second configuration of the Mo Σ17(410) GB
functional: PET-MAD (a learned potential)
GB energy: 2.07 J/m²
grain boundary excess volume: 0.212 angstrom